First-principles data

transition-state theory on optB88-vdW//r2SCAN+rVV10 (no better than guessing on published processes) predicts that the initial uptake of dichlorobis(cyclopentadienyl)hafnium with no inhibitor on amorphous Si3N4 with 4.3 NH2 and 4.3 NH per nm² versus amorphous SiO2 with 4.1 OH per nm² (precursor at 10 Pa) (remark: r2SCAN+rVV10 missed its lab check on sticking probabilities; first steps on ideal surfaces, not a film's selectivity; one patch of a glass that a learned potential made; the limits are for a further step that takes 1 s or no time; the reference surface relaxed to a lower form; the slab has a lower form; this approach missed its lab check on selectivity; uptake on SiO2 may be too low) has a lower limit of log10 of the uptake rate on Si3N4 over that on SiO2 at 150 °C of -6.1 and an upper limit of log10 of the uptake rate on Si3N4 over that on SiO2 at 150 °C of -5.0.